Calculations on K2Na2Ca2Hg2BiSbAs2 (space group Pmn21) with HSE06 with spin-orbit coupling yield a spin splitting at the bottom of the conduction band with the HSE06 hybrid functional of 180 meV, a CBM k-linear spin-splitting strength (HSE06+SOC) of 4.35 eV Å, a Rashba contribution to the spin texture at the conduction band edge (HSE06) of 52 %, a proportion of conduction band edge spin polarization along one axis, HSE06 hybrid functional of 100 %, an overall single-axis fraction of the CBM spin texture (HSE06) of 100 % and a ΔE_valley (VBM, HSE06) of 0.000 meV.

With HSE06 with spin-orbit coupling, we obtain for PbGeTeSe (space group Pmn21) a spin splitting at the bottom of the conduction band with the HSE06 hybrid functional of 2 meV, an energy gap E_g from the HSE06 hybrid functional with spin–orbit interaction of 0.76 eV, a HSE06 spin-splitting energy ΔE at the VBM of 60 meV, a difference between the minimum direct gap and the fundamental gap (HSE06+SOC) of 0.12 eV and a ΔE_valley (VBM, HSE06) of 0.000 meV.

With HSE06 with spin-orbit coupling, we obtain for TlBiO2 (space group Pm) a spin splitting at the bottom of the conduction band with the HSE06 hybrid functional of 184 meV, a CBM k-linear spin-splitting strength (HSE06+SOC) of 1.66 eV Å, a Rashba contribution to the spin texture at the conduction band edge (HSE06) of 40 %, a proportion of conduction band edge spin polarization along one axis, HSE06 hybrid functional of 69 %, an overall single-axis fraction of the CBM spin texture (HSE06) of 67 % and a ΔE_valley (VBM, HSE06) of 0.000 meV.

With HSE06 with spin-orbit coupling, we obtain for PbAl6P6Te2S24 (space group P1) a spin splitting at the bottom of the conduction band with the HSE06 hybrid functional of 360 meV, a CBM k-linear spin-splitting strength (HSE06+SOC) of 1.35 eV Å, a Rashba contribution to the spin texture at the conduction band edge (HSE06) of 1 %, a proportion of conduction band edge spin polarization along one axis, HSE06 hybrid functional of 59 %, an overall single-axis fraction of the CBM spin texture (HSE06) of 59 % and a ΔE_valley (VBM, HSE06) of 0.000 meV.